First-principles data

Formula & Symmetry & Functional & Remark & Energy of mixing ΔE$_{mix}$ (reference states: LaMoN$_2$ and LaWN$_2$, both in space group P4/mmm) [meV atom⁻¹] \\
\hline
La$_3$Mo$_2$WN$_6$ & C2/m & rev-vdW-DF2 & doubtful: it includes the strain energy of another functional's geometry & -4.883 \\